Calculated properties

Task: estimate the PET-OMat-S (machine-learned potential) result for Sc6MgZnN2 in R32 (remark: doubtful).
Answer: single-crystal elastic constant C44 63.86 GPa, Poisson's ratio from the Hill-averaged bulk and shear moduli 0.215, v_L (polycrystal) 7.092 km s⁻¹, S-wave velocity of the polycrystalline material 4.275 km s⁻¹ and Θ_D (elastic) 538.7 K